Computed values

According to LAK on r²SCAN geometries, an O atom (bonded to 1 In and 3 Zn at 1.95 to 2.19 Å) in amorphous In-Zn-O with In:Zn = 1:3 (no defects, quench #1) (remark: such values missed their lab check; a learned potential made the glass) has a C_Q(¹⁷O) of 2.95 MHz.
According to LAK on r²SCAN geometries, an O atom (bonded to 2 In and 1 Ga; 3.41 Å from the defect) at interstitial H (charge -1; as a hydroxyl; nearest metals In at 2.7 Å, In at 2.8 Å, In at 2.8 Å, Ga at 2.8 Å and Ga at 2.9 Å) in low-density a-InGaZnO4 (ρ = 4.75 g/cm³) (remark: such values missed their lab check; a learned potential made the glass; it may ionize in a larger cell; metals trap two of the electrons, and in HSE06 such forms are almost never as stable as charge +1; includes a lasting rearrangement of the glass; the sign means little, as η is near 1) has a C_Q(¹⁷O) of 3.86 MHz.
According to HSE06 on r²SCAN geometries, an O atom (bonded to 2 In, 1 Ga and 1 Zn; 2.71 Å from the defect) at an O vacancy holding one H (charge +1; as H on metal; the missing O was bonded to 1 In and 2 Ga; nearest metals Ga at 1.8 Å, In at 2.0 Å, Ga at 2.7 Å, Zn at 3.2 Å and In at 3.3 Å) in a-InGaZnO (In:Ga:Zn = 2:1:1) (remark: such values missed their lab check; a learned potential made the glass) has a C_Q(¹⁷O) of -2.03 MHz.
At the r²SCAN level, an O atom (bonded to 1 Ga and 2 Zn; to 1 In and 3 Zn without the defect; 2.60 Å from the defect) at interstitial H (charge -1; as a hydroxyl; nearest metals Zn at 2.4 Å, Ga at 2.4 Å, Zn at 2.6 Å, Ga at 2.9 Å and Zn at 3.2 Å) in amorphous In-Ga-Zn oxide (In:Ga:Zn = 1:3:6) (remark: such values missed their lab check; a learned potential made the glass; it may ionize in a larger cell; metals trap two of the electrons, and in HSE06 such forms are almost never as stable as charge +1; the sign means little, as η is near 1) shows a C_Q(¹⁷O) of 3.48 MHz and an electric-field-gradient (EFG) asymmetry η of 0.91.
According to LAK on r²SCAN geometries, an O atom (bonded to 2 In and 2 Zn; 3.71 Å from the defect) at an O vacancy holding two H (charge +2; as one H on metal and a hydroxyl; the missing O was bonded to 1 In and 3 Zn; nearest metals Zn at 2.0 Å, Zn at 2.0 Å, In at 2.1 Å, Zn at 2.4 Å and Zn at 3.6 Å) in a-InGaZnO (In:Ga:Zn = 1:1:2) (remark: such values missed their lab check; a learned potential made the glass) has a C_Q(¹⁷O) of -3.11 MHz.
According to r²SCAN, an O atom (bonded to 4 Zn; 3.20 Å from the defect) at interstitial H (charge +1; as a hydroxyl; nearest metals Zn at 2.4 Å, Zn at 2.5 Å, Zn at 2.6 Å, Zn at 2.6 Å and Zn at 2.7 Å) in amorphous In-Zn-O with In:Zn = 1:5 (remark: such values missed their lab check; a learned potential made the glass; includes a lasting rearrangement of the glass; the sign means little, as η is near 1) has a C_Q(¹⁷O) of -2.02 MHz and an electric-field-gradient (EFG) asymmetry η of 0.94.
According to HSE06 on r²SCAN geometries, an O atom (bonded to 2 In and 1 Ga at 1.83 to 2.17 Å) in a-InGaZnO (In:Ga:Zn = 4:2:3) (no defects, quench #1) (remark: such values missed their lab check; a learned potential made the glass) has a C_Q(¹⁷O) of 4.80 MHz.
According to LAK on r²SCAN geometries, an O atom (bonded to 2 In and 2 Zn at 1.96 to 2.23 Å) in a-InGaZnO (In:Ga:Zn = 3:1:2) (no defects, quench #3) (remark: such values missed their lab check; a learned potential made the glass) has a C_Q(¹⁷O) of -2.06 MHz.